HfRhCoGa [F-43m]
functional: PBEsol
incompressibility: 195 GPa

Cd6SSe2Te3 [Cm]
functional: MACE-MPA-0 (machine-learned potential)
incompressibility: 37 GPa